| formula | space group | theory | remark | ΔEf [eV atom⁻¹] |
|---|---|---|---|---|
| BaCuZnSn | No. 160 | HSE06 | - | -0.29 |
| GaAl2BN4 | No. 82 | PET-OMat-S (machine-learned potential) | - | -1.00 |
| Ti4AlSiC2 | P-6m2 | rSCAN | - | -0.86 |
| ZrMn2Ti3Nb3Au3 | No. 35 | PET-OMat-S (machine-learned potential) | - | -0.18 |
| CaMgZn2Ga | No. 119 | HSE06 | - | -0.25 |
| LaFe2Ga2 | No. 139 | PBEsol | - | -0.25 |
| LaScO3 | No. 11 | MS1 | doubtful: it includes the strain energy of another functional's geometry | -3.61 |
| ZrWAlC | No. 164 | HSE06 | - | -0.38 |
| Ta6WPt | No. 139 | LDA | doubtful: it includes the strain energy of another functional's geometry | -0.19 |
| Zr4ZnInN2 | No. 187 | LDA | - | -1.28 |
| SrZnSbH | No. 156 | PBEsol | - | -0.65 |
| Al2Ga2SnSb2Te | C2 | HSE06 | - | -0.23 |
| ordered BeCd0.5Zn0.5Se2 | No. 160 | r²SCAN+D4 | doubtful: it includes the strain energy of another functional's geometry | -0.79 |
| NaInSnO4 | No. 82 | LDA | doubtful: it includes the strain energy of another functional's geometry | -1.66 |
| NaTlS | No. 129 | vdW-DF2 | - | -0.88 |
| ordered Hf0.5Zr0.5Si | No. 38 | HSE06 | doubtful: it includes the strain energy of another functional's geometry | -0.95 |